Calculated properties

Q: What does r²SCAN give for Be2(BO3)F (R-3c)?
A: The compression modulus is 132 GPa.

Q: What does r²SCAN give for Ti4CuO2 (Cmcm, #63)?
A: The magnetic moment is 0.00 Bohr magnetons per atom.

Task: estimate the r2SCAN+U+rVV10 result for Cs2Ni5Mn2Al2O14 (P-1, #2).
Answer: ΔH_f -1.81 eV/atom

Task: estimate the the study of a defect in HSE06 (with r2SCAN's lattice and size correction) result for N on O's site in PbCu2O2 (C2/c).
Answer: donor level below the CBM (HSE06) 1.63 eV, defect acceptor charge transition level (CTL) relative to E_V from the HSE06 hybrid functional 0.52 eV and deepest defect energy level above the VBM or below the CBM, whichever is closer (DFT-HSE06) 0.52 eV